Relaxed structures from a DFT study of As on Ga's site at the As core of the Lomer edge dislocation in GaAs (F-43m)

They can include metastable forms and reference structures, such as a clean host or a free molecule. Learned potentials proposed many of the starting structures, and made any amorphous part.

The defect in the dipole's cell (As281Ga279, charge -2), relaxed in r2SCAN:
560
Lattice="19.9079 -20.1493 -2.0116 19.9108 20.1493 1.9971 0 0 16.0337" pbc="T T T"
Ga 28.568 -6.377 -0.083
Ga 32.485 -6.377 -0.086
Ga 19.969 -17.996 -0.008
As 22.06 -16.559 -0.011
As 18.101 -16.493 -0.006
Ga 24.439 -12.281 -0.017
Ga 16.546 -12.15 -0.003
Ga 20.449 -12.245 -0.009
Ga 12.63 -11.993 0.001
As 26.511 -10.886 -0.024
As 18.532 -10.759 -0.006
As 22.459 -10.809 -0.012
As 10.615 -10.684 -0.001
As 14.636 -10.688 -0.003
Ga 8.633 -6.682 -0.002
Ga 12.597 -6.682 -0.004
Ga 16.496 -6.571 -0.006
Ga 20.368 -6.477 -0.01
Ga 24.394 -6.463 -0.017
As 10.615 -5.368 -0.005
As 6.73 -5.23 -0.004
As 14.501 -5.23 -0.006
As 18.349 -5.041 -0.007
As 22.312 -5.03 -0.007
As 26.371 -4.998 -0.009
As 34.68 -4.997 -0.012
Ga 9.4 -1.242 -0.007
Ga 11.832 -1.242 -0.007
Ga 5.565 -0.821 -0.006
Ga 15.666 -0.821 -0.01
Ga 1.562 -0.737 -0.004
Ga 19.67 -0.738 -0.01
Ga 23.697 -0.692 -0.01
Ga 37.355 -0.691 -0.017
Ga 27.738 -0.633 0.021
Ga 33.317 -0.631 0.017
As 30.527 -4.877 0.153
As 28.509 -7.873 1.948
As 19.585 -19.395 1.998
Ga 18.308 -15.085 2.001
Ga 22.27 -15.137 1.994
As 20.341 -13.665 1.997
As 24.354 -13.733 1.989
As 16.476 -13.526 2.002
Ga 18.532 -9.365 1.998
Ga 22.463 -9.362 1.992
Ga 26.512 -9.383 1.977
Ga 30.525 -9.385 1.979
Ga 10.615 -9.342 2.003
Ga 14.626 -9.342 2.001
As 8.607 -8.025 2.002
As 12.623 -8.025 2.001
As 16.576 -7.94 1.999
As 20.469 -7.902 1.995
As 24.466 -7.927 1.989
Ga 10.616 -4.035 1.999
Ga 6.852 -3.868 2
Ga 14.38 -3.869 1.999
Ga 18.135 -3.627 1.995
Ga 22.073 -3.593 1.993
Ga 26.099 -3.518 1.978
Ga 34.948 -3.512 1.973
As 8.795 -2.516 1.998
As 12.436 -2.517 1.998
As 5.139 -2.213 2
As 16.092 -2.213 1.995
As 20.006 -2.142 1.996
As 23.97 -2.109 1.995
As 37.081 -2.107 1.988
As 33.071 -1.968 2.044
Ga 8.192 1.913 1.996
Ga 13.04 1.913 1.993
Ga 4.069 2.103 2
Ga 17.164 2.103 1.994
Ga 21.173 2.152 1.996
Ga 25.091 2.226 2.006
Ga 35.962 2.226 2
Ga 28.795 2.65 2.011
Ga 32.258 2.65 2.01
As 10.616 3.111 1.992
As 6.252 3.471 1.996
As 14.981 3.471 1.993
As 19.081 3.589 1.995
As 23.041 3.656 1.998
As 26.772 3.917 2.001
As 34.28 3.917 1.999
As 30.526 4.255 2.002
Ga 8.605 7.726 1.988
Ga 12.628 7.726 1.986
Ga 16.702 7.867 1.99
Ga 20.692 7.904 1.995
Ga 24.595 7.999 1.998
Ga 28.511 8.156 1.999
As 10.617 9.247 1.985
As 14.63 9.263 1.985
As 18.682 9.339 1.994
As 22.61 9.391 1.996
As 26.504 9.461 1.997
Ga 24.646 13.579 1.995
Ga 16.748 13.687 1.991
Ga 20.774 13.672 1.994
As 18.83 15.12 1.998
As 22.793 15.108 1.996
As 27.975 -1.97 2.053
As 30.512 -2.67 2.551
Ga 28.48 -6.346 3.933
Ga 32.566 -6.343 3.929
Ga 19.967 -17.998 4.004
As 22.059 -16.56 3.999
As 18.107 -16.484 4.017
Ga 24.442 -12.277 3.992
Ga 16.546 -12.15 4.007
Ga 20.45 -12.244 4.002
Ga 12.63 -11.993 4.009
As 26.515 -10.877 3.984
As 18.532 -10.759 4.003
As 22.459 -10.808 3.997
As 10.615 -10.684 4.008
As 14.636 -10.688 4.006
Ga 8.633 -6.683 4.006
Ga 12.597 -6.682 4.005
Ga 16.495 -6.571 4.004
Ga 20.366 -6.477 4.001
Ga 24.381 -6.466 3.996
As 10.615 -5.369 4.003
As 6.73 -5.23 4.005
As 14.501 -5.231 4.003
As 18.348 -5.041 4
As 22.308 -5.027 3.996
As 26.337 -4.968 3.985
As 34.71 -4.966 3.979
As 30.519 -4.786 3.969
Ga 9.4 -1.242 4.003
Ga 11.832 -1.243 4.003
Ga 5.566 -0.822 4.005
Ga 15.665 -0.821 4
Ga 1.564 -0.737 4.009
Ga 19.668 -0.737 4.003
Ga 23.698 -0.685 4.003
Ga 37.354 -0.684 3.997
Ga 27.688 -0.598 4.018
Ga 33.361 -0.599 4.01
As 7.759 0.531 4.002
As 13.472 0.531 3.999
As 3.697 0.7 4.006
As 17.535 0.7 3.999
As 21.556 0.754 4.003
As 25.544 0.882 4.034
As 35.507 0.881 4.027
As 29.276 1.295 4.003
As 31.776 1.296 4.002
Ga 10.617 4.641 3.996
Ga 6.412 4.916 4
Ga 14.821 4.915 3.997
Ga 18.872 5.012 4
Ga 22.834 5.063 4.005
Ga 26.678 5.289 4.005
Ga 34.374 5.289 4.003
Ga 30.526 5.556 4.004
As 8.585 6.22 3.995
As 12.648 6.219 3.993
As 16.787 6.415 3.997
As 20.8 6.484 4.002
As 24.665 6.623 4.003
As 28.517 6.822 4.004
As 32.535 6.823 4.002
Ga 14.629 10.766 3.986
Ga 18.679 10.787 3.999
Ga 22.61 10.785 4
Ga 26.515 10.806 4.002
As 16.676 12.222 3.996
As 20.672 12.247 4
As 24.566 12.21 4
As 12.633 12.276 3.957
Ga 23.007 16.522 3.999
Ga 19.069 16.557 3.998
As 21.136 18.008 4
As 19.559 -19.403 6.004
Ga 18.309 -15.083 6.02
Ga 22.268 -15.137 6.003
As 20.342 -13.662 6.01
As 24.354 -13.733 5.996
As 16.475 -13.526 6.013
Ga 18.531 -9.365 6.008
Ga 22.461 -9.363 6.002
Ga 26.516 -9.376 5.984
Ga 30.525 -9.378 5.976
Ga 10.615 -9.342 6.012
Ga 14.625 -9.343 6.01
As 8.607 -8.025 6.011
As 12.623 -8.024 6.009
As 16.576 -7.94 6.009
As 20.469 -7.903 6.005
As 24.464 -7.927 5.999
As 28.517 -7.847 5.963
Ga 10.616 -4.035 6.007
Ga 6.845 -3.868 6.009
Ga 14.387 -3.868 6.007
Ga 18.158 -3.627 6.004
Ga 22.131 -3.594 6
Ga 26.23 -3.518 5.999
Ga 34.818 -3.519 5.994
Ga 30.523 -3.32 5.952
As 8.792 -2.518 6.007
As 12.439 -2.519 6.007
As 5.124 -2.216 6.008
As 16.106 -2.216 6.003
As 20.042 -2.147 6.003
As 24.055 -2.114 5.999
As 36.995 -2.113 5.993
As 28.212 -2.01 6.001
As 32.836 -2.01 5.994
Ga 8.191 1.912 6.006
Ga 13.041 1.912 6.003
Ga 4.068 2.103 6.01
Ga 17.165 2.103 6.004
Ga 21.174 2.151 6.008
Ga 25.077 2.238 6.029
Ga 35.973 2.238 6.022
Ga 28.79 2.655 5.989
Ga 32.261 2.655 5.988
As 10.616 3.111 6.001
As 6.251 3.471 6.005
As 14.981 3.47 6.002
As 19.082 3.589 6.005
As 23.033 3.665 6.022
As 26.768 3.921 6.013
As 34.283 3.921 6.01
As 30.526 4.256 6.007
Ga 8.605 7.729 5.998
Ga 12.629 7.729 5.997
Ga 16.7 7.872 6
Ga 20.692 7.905 6.006
Ga 24.595 7.999 6.008
Ga 28.512 8.156 6.007
As 10.617 9.25 5.993
As 14.626 9.272 5.993
As 18.682 9.341 6.004
As 22.61 9.391 6.005
As 26.505 9.461 6.007
Ga 24.646 13.579 6.004
Ga 16.759 13.684 6.003
Ga 20.775 13.672 6.005
As 18.832 15.123 6.001
As 22.793 15.108 6.003
Ga 19.953 -18.004 8.008
As 22.048 -16.566 8.003
As 18.078 -16.51 8.014
Ga 24.442 -12.277 7.998
Ga 20.451 -12.242 8.012
Ga 16.544 -12.149 8.016
Ga 12.628 -11.992 8.019
As 26.517 -10.876 7.988
As 18.531 -10.759 8.013
As 22.46 -10.808 8.007
As 10.615 -10.682 8.018
As 14.635 -10.688 8.016
Ga 8.633 -6.682 8.015
Ga 12.598 -6.681 8.013
Ga 16.499 -6.569 8.012
Ga 20.372 -6.476 8.008
Ga 24.387 -6.465 8.004
Ga 28.491 -6.37 7.989
Ga 32.56 -6.37 7.987
As 10.615 -5.368 8.012
As 6.728 -5.23 8.013
As 14.503 -5.23 8.012
As 18.354 -5.041 8.009
As 22.32 -5.027 8.006
As 26.363 -4.977 8.003
As 34.687 -4.977 8
As 30.525 -4.837 7.993
Ga 9.399 -1.242 8.01
Ga 11.833 -1.242 8.011
Ga 5.556 -0.824 8.012
Ga 15.675 -0.824 8.007
Ga 1.543 -0.742 8.014
Ga 19.689 -0.742 8.008
Ga 23.73 -0.701 8.007
Ga 37.321 -0.7 8.001
Ga 27.812 -0.637 8.016
Ga 33.237 -0.638 8.01
As 7.753 0.527 8.008
As 13.478 0.527 8.005
As 3.683 0.695 8.012
As 17.548 0.695 8.006
As 21.581 0.746 8.008
As 25.611 0.829 8.016
As 35.44 0.828 8.009
As 29.279 1.331 8.011
As 31.77 1.331 8.009
Ga 10.617 4.639 8.005
Ga 6.411 4.915 8.008
Ga 14.822 4.914 8.005
Ga 18.874 5.012 8.008
Ga 22.831 5.067 8.024
Ga 26.682 5.293 8.013
Ga 34.37 5.293 8.011
Ga 30.526 5.554 8.012
As 8.585 6.219 8.002
As 12.648 6.219 8.001
As 16.787 6.415 8.004
As 20.799 6.487 8.015
As 24.665 6.623 8.013
As 28.519 6.824 8.014
As 32.532 6.825 8.012
Ga 14.625 10.774 7.992
Ga 18.679 10.786 8.009
Ga 22.61 10.784 8.01
Ga 26.516 10.806 8.011
As 16.676 12.223 8.006
As 20.672 12.246 8.009
As 24.566 12.209 8.009
As 12.624 12.304 7.971
Ga 22.984 16.522 8.007
Ga 19.011 16.556 8.005
As 21.1 18.002 8.006
As 19.559 -19.403 10.013
Ga 18.301 -15.092 10.013
Ga 22.264 -15.141 10.004
As 20.336 -13.67 10.011
As 24.349 -13.74 9.997
As 16.473 -13.528 10.019
Ga 18.532 -9.364 10.016
Ga 22.463 -9.362 10.011
Ga 26.508 -9.393 9.998
Ga 30.525 -9.398 9.993
Ga 10.615 -9.34 10.021
Ga 14.626 -9.341 10.019
As 8.606 -8.023 10.02
As 12.623 -8.023 10.018
As 16.577 -7.939 10.016
As 20.471 -7.901 10.013
As 24.468 -7.927 10.008
As 28.511 -7.875 9.99
Ga 10.616 -4.035 10.016
Ga 6.844 -3.867 10.017
Ga 14.388 -3.867 10.016
Ga 18.161 -3.627 10.013
Ga 22.135 -3.596 10.013
Ga 26.229 -3.528 10.015
Ga 34.822 -3.528 10.011
Ga 30.526 -3.395 10.025
As 8.792 -2.517 10.015
As 12.44 -2.518 10.015
As 5.122 -2.217 10.017
As 16.109 -2.216 10.012
As 20.047 -2.149 10.013
As 24.06 -2.118 10.014
As 36.99 -2.118 10.008
As 28.223 -2.028 10.03
As 32.828 -2.028 10.026
Ga 8.187 1.909 10.012
Ga 13.045 1.909 10.009
Ga 4.059 2.098 10.015
Ga 17.174 2.099 10.009
Ga 21.188 2.144 10.012
Ga 25.123 2.199 10.026
Ga 35.928 2.199 10.018
Ga 28.792 2.659 10.021
Ga 32.259 2.659 10.019
As 10.616 3.106 10.006
As 6.245 3.467 10.01
As 14.987 3.466 10.007
As 19.093 3.583 10.009
As 23.062 3.639 10.019
As 26.772 3.921 10.02
As 34.28 3.921 10.017
As 30.526 4.259 10.021
Ga 8.605 7.728 10.003
Ga 12.628 7.728 10.002
Ga 16.7 7.872 10.005
Ga 20.69 7.907 10.017
Ga 24.597 7.999 10.017
Ga 28.513 8.157 10.018
As 10.617 9.255 9.994
As 14.625 9.273 9.997
As 18.681 9.342 10.013
As 22.61 9.39 10.015
As 26.506 9.461 10.016
Ga 24.643 13.58 10.012
Ga 16.755 13.684 10.011
Ga 20.769 13.673 10.012
As 18.822 15.123 10.011
As 22.787 15.108 10.012
Ga 19.964 -17.999 12.014
As 22.056 -16.561 12.011
As 18.092 -16.5 12.017
Ga 24.433 -12.29 12
Ga 16.544 -12.151 12.022
Ga 20.447 -12.247 12.014
Ga 12.629 -11.992 12.027
As 26.505 -10.901 11.991
As 18.53 -10.76 12.019
As 22.457 -10.812 12.011
As 10.615 -10.683 12.025
As 14.636 -10.688 12.022
Ga 8.633 -6.681 12.024
Ga 12.598 -6.681 12.022
Ga 16.499 -6.569 12.02
Ga 20.372 -6.476 12.017
Ga 24.388 -6.468 12.016
Ga 28.478 -6.391 12.007
Ga 32.573 -6.391 12.005
As 10.615 -5.367 12.021
As 6.728 -5.229 12.022
As 14.503 -5.23 12.02
As 18.354 -5.041 12.018
As 22.32 -5.028 12.018
As 26.361 -4.977 12.022
As 34.689 -4.977 12.018
As 30.525 -4.863 12.039
Ga 9.399 -1.241 12.018
Ga 11.833 -1.242 12.019
Ga 5.556 -0.823 12.02
Ga 15.675 -0.823 12.016
Ga 1.543 -0.742 12.023
Ga 19.689 -0.742 12.017
Ga 23.73 -0.702 12.022
Ga 37.321 -0.701 12.016
As 7.753 0.528 12.017
As 13.478 0.528 12.014
As 3.683 0.695 12.021
As 17.548 0.696 12.014
As 21.581 0.746 12.017
As 25.62 0.817 12.032
As 35.432 0.819 12.025
As 29.281 1.323 12.03
As 31.771 1.324 12.029
Ga 10.617 4.635 12.007
Ga 6.409 4.911 12.012
Ga 14.825 4.911 12.009
Ga 18.878 5.007 12.01
Ga 22.84 5.057 12.018
Ga 26.683 5.289 12.026
Ga 34.369 5.29 12.023
Ga 30.526 5.554 12.028
As 8.584 6.213 12.004
As 12.649 6.213 12.003
As 16.793 6.408 12.004
As 20.805 6.48 12.016
As 24.668 6.621 12.02
As 28.519 6.823 12.022
As 32.532 6.823 12.021
Ga 14.635 10.756 12.007
Ga 18.678 10.787 12.017
Ga 22.609 10.786 12.018
Ga 26.515 10.808 12.019
As 16.673 12.223 12.016
As 20.67 12.248 12.017
As 24.565 12.211 12.017
As 12.631 12.273 11.999
Ga 22.98 16.522 12.016
Ga 19.007 16.553 12.019
As 21.095 18.001 12.016
Ga 27.824 -0.655 12.057
Ga 33.228 -0.654 12.053
As 19.582 -19.395 14.02
Ga 18.307 -15.087 14.021
Ga 22.268 -15.138 14.016
As 20.34 -13.666 14.019
As 24.352 -13.737 14.011
As 16.475 -13.527 14.027
Ga 18.531 -9.366 14.022
Ga 22.46 -9.365 14.015
Ga 26.5 -9.411 13.991
Ga 10.615 -9.342 14.029
Ga 14.625 -9.342 14.026
As 8.607 -8.025 14.027
As 12.623 -8.024 14.026
As 16.575 -7.94 14.024
As 20.468 -7.904 14.02
As 24.465 -7.935 14.015
As 28.493 -7.915 13.985
Ga 10.616 -4.034 14.025
Ga 6.846 -3.867 14.025
Ga 14.386 -3.868 14.024
Ga 18.157 -3.627 14.022
Ga 22.127 -3.596 14.025
Ga 26.223 -3.528 14.042
Ga 34.829 -3.528 14.039
As 8.792 -2.517 14.023
As 12.439 -2.518 14.023
As 5.125 -2.215 14.026
As 16.106 -2.215 14.021
As 20.04 -2.147 14.022
As 24.05 -2.118 14.026
As 37.001 -2.118 14.02
Ga 8.19 1.912 14.019
Ga 13.042 1.912 14.017
Ga 4.065 2.102 14.022
Ga 17.168 2.102 14.016
Ga 21.178 2.149 14.018
Ga 25.103 2.212 14.026
Ga 35.95 2.214 14.019
Ga 28.794 2.649 14.045
Ga 32.259 2.65 14.044
As 10.616 3.109 14.015
As 6.249 3.47 14.018
As 14.983 3.469 14.015
As 19.086 3.587 14.017
As 23.05 3.648 14.021
As 26.772 3.916 14.029
As 34.28 3.917 14.026
As 30.526 4.253 14.033
Ga 8.603 7.716 14.008
Ga 12.631 7.716 14.007
Ga 16.709 7.858 14.007
Ga 20.694 7.903 14.019
Ga 24.597 7.998 14.023
Ga 28.512 8.157 14.025
As 10.617 9.233 14.002
As 14.637 9.247 14
As 18.684 9.337 14.018
As 22.611 9.39 14.02
As 26.505 9.461 14.023
Ga 24.643 13.581 14.021
Ga 16.755 13.681 14.024
Ga 20.77 13.673 14.022
As 18.822 15.121 14.023
As 22.787 15.108 14.021
Ga 30.529 -3.508 14.143
As 28.222 -2.047 14.065
As 32.83 -2.045 14.061
As 7.759 0.531 16.026
As 13.472 0.531 16.023
As 3.695 0.7 16.029
As 17.537 0.7 16.022
As 21.559 0.753 16.024
As 25.573 0.844 16.03
As 35.481 0.847 16.023
As 29.276 1.3 16.044
As 31.778 1.301 16.042
Ga 10.617 4.638 16.019
Ga 6.41 4.913 16.023
Ga 14.823 4.913 16.02
Ga 18.874 5.01 16.022
Ga 22.834 5.062 16.025
Ga 26.68 5.289 16.032
Ga 34.372 5.289 16.029
Ga 30.526 5.556 16.034
As 8.584 6.215 16.018
As 12.648 6.215 16.017
As 16.789 6.412 16.019
As 20.801 6.483 16.024
As 24.666 6.622 16.028
As 28.518 6.823 16.029
As 32.534 6.823 16.028
Ga 10.617 10.743 16.001
Ga 14.642 10.737 15.999
Ga 18.682 10.784 16.022
Ga 22.611 10.784 16.024
Ga 26.516 10.807 16.026
As 12.65 12.233 15.994
As 16.677 12.214 16.023
As 20.673 12.245 16.024
As 24.566 12.21 16.024
Ga 22.985 16.523 16.025
Ga 19.016 16.554 16.03
As 21.102 18.002 16.026
